Calculated properties

r2SCAN molecular dynamics run on amorphous SiO2 with 4.1 Si-CH3 per nm², recoil ejection of Si(CH3)2 from the surface, kick along the outward normal to the group Si(CH3)2 as a whole, which has 2 Si-O bonds to the surface and whose Si lies 2.64 Å below the highest atom, 1.45 nm² cell at 0 K, one trajectory after a recoil of 15.83 eV (remark: a learned potential made the glass) finished: peak restoring force on the Si(CH₃)₂ group = 5.97 eV/Å, increase in Si(CH₃)₂ height at maximum force F_max = 0.990 angstrom, angle between the SiO(CH₃)₂ velocity and the surface normal at the moment of escape = 58 deg, tangential translational energy of the SiO(CH₃)₂ fragment as it breaks free of the surface = 1.56 eV, rotation-vibration kinetic energy of the SiO(CH₃)₂ fragment as it breaks free of the surface = 0.83 eV, E_kin of the slab at the instant the ejected SiO(CH₃)₂ clears the surface = 2.48 eV
PBEsol on rescaled r2SCAN geometries run on RhAl (Pm3̄m), freestanding 0.44-nm-diameter nanowire oriented along the [111] direction, 6 atoms per repeat, as Al3Rh3 (remark: its moments gain little, and may vanish with more k-points) finished: density of states at the Fermi level = 1.33 states/(eV atom)
r2SCAN+rVV10//rev-vdW-DF2 run on the reaction Mo(OH)Cl4* → MoCl4* + OH* on Si-terminated Mo3Si(110) (remark: this method puts whole depositions too far uphill) finished: reaction energy for separately adsorbed reactants and products = 0.08 eV
r2SCAN on r2SCAN+rVV10 geometries run on clean (110)-oriented NiAl surface, C atom (bonded to 3 H and C; one of 3 alike) of intact adsorbed tBuNH2, coverage 1.08 per nm² (remark: the hole is probably overscreened in this small cell) finished: Bader charge on C in the core-hole state, including the charge of the hole = -1.12 e, change in adsorbate Bader electron population from the ground state to the core-hole state (overestimates electron transfer) = 0.31
HSE run on monoclinic ZrO₂ (P2₁/c), substitutional Ti on the Zr site, charge +2, spin 1, about C1 symmetry, nucleus: Zr with 7 O at 2.02 to 2.33 Å, 2.33 Å from the atom with the most spin (remark: not checked against measurements; a lower, rearranged state exists) finished: CQ(⁹¹Zr) = 30.4 MHz, EFG asymmetry parameter η = 0.21
r²SCAN run on a-InGaZnO (In:Ga:Zn = 1:2:1), In atom (bonded to 6 O at 2.09 to 2.28 Å), defect-free, quenched sample 3 (remark: such values missed their lab check, which had only other elements; a learned potential made the glass) finished: nuclear quadrupole interaction constant C_Q(¹¹⁵In) = 131 MHz, EFG asymmetry parameter η = 0.61
harmonic transition-state theory on rev-vdW-DF2 run on H-transfer step from adsorbed CH₂C(O)CHC(CH)O to the Co(0001) surface, CH₂C(O)CHC(CH)O* → CH₂C(O)CHC(C)O* + H* (remark: this method missed its lab check on barriers) finished: log10 of the forward rate constant in s⁻¹ at 200 °C = 7.7, log10 of the forward rate constant in s⁻¹ at 300 °C = 8.7, log10 of the forward rate constant in s⁻¹ at 400 °C = 9.4, log₁₀(k_−1/s⁻¹), reverse step, per site with θ = 1 for each reacting adsorbate, T = 300 °C = 8.7
LAK + Boltzmann transport with a constant mean free path run on Ta2N (P-31m), r2SCAN structure (remark: the same calculation in r2SCAN missed its lab check; so anisotropic that a polycrystal's value can lie far from the mean) finished: initial slope dρ_H/dB of the ordinary Hall resistivity for B ∥ a at 295 K (negative if electron-like) = -0.381 ×10⁻¹⁰ m³/C, low-field ordinary Hall coefficient RH at 295 K for B ∥ c = 1.00 ×10⁻¹⁰ m³/C, ordinary RH at 295 K (low-field limit, directional average, negative if electron-like) = 0.080 ×10⁻¹⁰ m³/C
ωB97M-V without VV10//ωB97X-D3(BJ) run on gaseous Ir(CO)(NH3), name: ammine(carbonyl)iridium (remark: not checked against measurements) finished: static isotropic electronic polarizability α_iso = 10.8 Å^3
CCSD(T)//ωB97X-D3(BJ) run on gas-phase bond fission of POBr₃ yielding POBr₂ + Br (remark: not checked against measurements) finished: dissociation energy at 0 K = 2.79 eV
r²SCAN run on amorphous ternary oxide containing indium and zinc in a mole ratio of 1 to 1, O atom (bonded to 2 In and 3 Zn at 1.95 to 2.50 Å), defect-free, quenched sample 4 (remark: such values missed their lab check; a learned potential made the glass) finished: NQCC C_Q for ¹⁷O = 3.04 MHz, EFG asymmetry parameter η = 0.81
HSE06 on r2SCAN geometries run on a-InGaZnO (In:Ga:Zn = 2:1:2), O atom (bonded to 1 Ga and 2 Zn; 3.86 Å from the defect) at an O vacancy (charge +2; the missing O was bonded to 3 In and 1 Zn; nearest metals In at 2.1 Å, Zn at 2.1 Å, In at 2.3 Å, In at 2.7 Å and In at 3.3 Å) (remark: such values missed their lab check; a learned potential made the glass) finished: NQCC C_Q for ¹⁷O = 2.53 MHz
r²SCAN run on bcc W(110) / 1 atomic plane of bcc Mo(110) / bcc W(110) junction, listed from the bottom up, strained by up to 0.4%, close-packed rows parallel (remark: an idealized interface) finished: layer spacing where the lower tungsten meets the molybdenum = 2.23 angstrom, minimum W–Mo separation between Mo and the underlying W = 2.74 angstrom
HSE run on monoclinic HfO₂, F interstitial, net spin 2 μB at charge +1 and 1 μB at charge 0, in a metastable form at charge 0 (remark: the same atoms are lower as another defect) finished: E(+1/0) - E_VBM = 0.61 eV, E_CBM - E(+1/0) = 5.11 eV
r²SCAN run on InGaZnO₄ in a low-density amorphous state at 5.24 g/cm³, Ga atom (bonded to 4 O at 1.81 to 1.89 Å) (the highest in coupling of 3 such), defect-free, quenched sample 1 (remark: such values missed their lab check; a learned potential made the glass; the sign means little, as η is near 1) finished: ⁷¹Ga C_Q = 19.5 MHz, EFG asymmetry parameter η = 0.98
scalar-relativistic r2SCAN run on an isolated pair of neutral Se and Y atoms, lowest electronic state found, classical scattering by the repulsive part of the potential, by centre-of-mass energy (remark: not checked against measurements) finished: transport cross-section σtr at E = 100 eV = 4.70 Å², transport cross-section σtr at E = 300 eV = 2.85 Å², transport cross-section σtr at E = 1000 eV = 1.50 Å², transport cross-section σtr at E = 3000 eV = 0.794 Å²
r²SCAN run on hexagonal SiC (4H, P6₃mc) with 1.3×10²¹ Bi atoms/cm³ occupying 2.78% of the Si positions, periodic array of neutral dopants, site beside 4 C (quasi-cubic), at the undoped r2SCAN lattice, site symmetry 3m (remark: not checked against measurements; another form is close in energy, and other methods may prefer it) finished: relative c-axis expansion expected on cell optimization = 0.707 %, strain normal to the c axis if the cell were allowed to relax = 0.633 %, lattice strain Δa/a0 normalised by the number of dopant atoms per unit volume = 4.89 Å^3, calculated lattice-strain component of ΔEg upon doping = -0.003 eV
rev-vdW-DF2//r2SCAN+rVV10 run on Si₂N₂O (amorphous, surface groups per nm²: 1.7 NH₂, 3.4 OH, 3.4 NH), etch step (*NH)2(*O)SiF + HF(g) → (*NH)(*O)SiF2 + *NH2 (HF breaking the Si-N back bond), at the Si that starts bonded to F at 1.59, O at 1.64, N at 1.69 and N at 1.71 Å, whose 1.71 Å bond breaks, 1.18 nm² cell (remark: r2SCAN+rVV10 missed its lab check on barriers; its edge-sharing tetrahedra may be unusually reactive; one patch of a glass that a learned potential made; one site of one small amorphous model; the surface is metastable, as it has a lower form) finished: ΔE‡ relative to the adsorbed reactants = 0.90 eV, transition-state energy minus the sum of the isolated reactant energies = 0.27 eV, Ea (reverse) = 1.38 eV
PBEsol ΔSCF on r2SCAN+rVV10 geometries run on Ru(0001), with a quarter layer of O in hcp hollows (2×2), Si atom (bonded to 3 Cl and Si) of intact adsorbed Si2Cl6, coverage 0.99 per nm² (remark: its lab check passed, but had no case like this; at best metastable, as a reacted form is lower) finished: Fermi-referenced Si 2p3/2 XPS binding energy calibrated to a single measured peak = 101.54 eV
CCSD(T)//ωB97X-D3(BJ) run on process e⁻ + Se(OH) → Se⁻ + OH (DEA, gas phase) (remark: not checked against measurements) finished: 0 K thermochemical threshold energy = 0.82 eV
rev-vdW-DF2//r2SCAN+rVV10 run on (2×1)-reconstructed Si(100) surface with each dimer atom capped by a single H, etch step (*Si)SiBr3 → *SiBr + SiBr2(g) (SiBr2 leaving; once the site has reacted with 2 HBr), 1.18 nm² cell (remark: not checked against measurements; may include the relief of strain in an etched pit) finished: reaction energy (to the adsorbed products, before desorption) = 1.09 eV
GGA-PBEsol run on cation–anion codoped Pca2₁ ZrO₂ (Ga on 12.5% of cation sites, F on 6.25% of anion sites), stress-free, one quasi-random Zr28Ga4O60F4 cell, lowest unconstrained path found for polarization reversal in 32 formula units (remark: not checked against measurements; its saddle is one of uniform reversal) finished: energy barrier to polarisation reversal, ΔEb = 37.1 meV per formula unit
RPBE//rev-vdW-DF2 run on reaction Ti(CH3CH(CH3)O)2* → Ti(CH3CH(CH3)O)* + CH3CH(CH3)O* on Si-terminated C49-TiSi2(021) (axes a < c < b) (remark: the surface itself rearranges; the top lies below the separated reactants or products) finished: forward activation barrier from the adsorbed reactant = -0.02 eV
TASK run on Si2N• center near the Si₃N₄/Si(001) interface, 0.7 Å into the Si from interface 1 (remark: one site in one model; shallow levels aren't counted) finished: stable charge q for EV ≤ EF ≤ EC of Si = -1 e
PBEsol ΔSCF on r2SCAN+rVV10 geometries run on clean NiSi(010) (Pnma setting, b the shortest axis), Al atom (in C4H10AlO; bonded to O and C, and to Ni and Si of the surface) of reacted AlMe2(OiPr) (split into C4H10AlO (on Ni and Si) and CH3 (on Si)), coverage 0.44 per nm² (remark: not checked against measurements; the thin slab distorts; the surface is metastable, as it has a lower form; other products may be lower) finished: core-level Al 2p3/2 binding-energy shift (relative to Al bonded to O and 2 C in gaseous AlMe2(OiPr), after adding the adsorbate-free surface's work function) = -1.77 eV
CCSD(T)//ωB97X-D3(BJ) run on e + RuI₄ → I + RuI₃+ + 2e (dissociative ionization, gas phase) (remark: not checked against measurements; includes a large, rough spin-orbit shift; a ground state's spin is unsure) finished: 0 K thermochemical threshold energy = 10.14 eV
r²SCAN run on fluorine-on-oxygen substitutional defect in amorphous indium-gallium-zinc oxide (In:Ga:Zn molar ratio of 1:4:1), at an O site originally bonded to Ga at 1.82 Å, Ga at 1.83 Å, Zn at 2.02 Å (remark: a learned potential made the glass; not checked against measurements; one site in one model) finished: reaction energy Er for occupying the vacant O site from ½F₂ (charge state going from 0 to +1, electron chemical potential at the CBM, negative if downhill) = -3.95 eV, reaction energy Er for occupying the vacant O site from ½F₂ (charge state going from +2 to +1, electron chemical potential at the CBM, negative if downhill) = -5.20 eV
r2SCAN ΔSCF run on amorphous ternary oxide containing gallium and zinc in a mole ratio of 1 to 1, Ga atom (with a share of the trapped electrons; neighbours O at 1.83, 1.90 and 1.95 Å; nearest metal Ga at 2.38 Å; 2.29 Å from the defect) at an O vacancy holding one H (charge -1; as H on metal; the missing O was bonded to 3 Ga; nearest metals Ga at 1.8 Å, Ga at 1.9 Å, Ga at 2.3 Å, Zn at 3.1 Å and Zn at 3.2 Å) (remark: not checked against measurements; a learned potential made the glass; metals trap two of the electrons, and in HSE06 such forms are almost never as stable as charge +1; without the cell's charged background, about 0.2 eV higher per unit of positive charge) finished: Ga 2p BE shift vs. mean Ga BE of the defect-free film = -0.42 eV
GGA-PBEsol run on hydroxylated α-Al2O3(0001), with 15.3 bridging OH per nm², band of the symmetric Mo-F stretch of F bonded to Mo (mixed with the bend of OH bonded to two Al; one mode per cell) at the reacting site after the step O-H* + O-MoF5* → (O)2MoF4* + HF (earlier: MoF6 binds at O-H and loses F as HF), 1.4 nm² cell (remark: not checked against measurements; the product may have lower forms; less sure, as it couples to atoms that were held; rough, from few k-points) finished: per-cell infrared absorption intensity summed over x and y in the surface plane = 200 km/mol
rev-vdW-DF2 run on multilayer MoS₂ (N = 4) in the AbA–CaC–AbA–BaB stacking arrangement, sites lettered from the bottom, anions in capitals (remark: not checked against measurements) finished: site-averaged electrostatic potential difference φ_2 − φ_1 (layers indexed bottom to top) = 70.1 mV, site-averaged electrostatic potential difference φ_3 − φ_2 (layers indexed bottom to top) = -62.0 mV, site-averaged electrostatic potential difference φ_4 − φ_3 (layers indexed bottom to top) = -10.3 mV
rev-vdW-DF2 run on *SiHCH₃ → *SiCH₃ + *H on the Co/Si-terminated CoSi(100) facet (remark: not checked against measurements) finished: reaction energy for separately adsorbed reactants and products = 0.29 eV
r2SCAN-D4//ωB97X-D3(BJ) run on dipolar dissociation (DD) channel e⁻ + CH₂I → I⁻ + [CH₂]⁺ + e⁻ (gas phase) (remark: not checked against measurements) finished: 0 K thermochemical threshold energy = 10.37 eV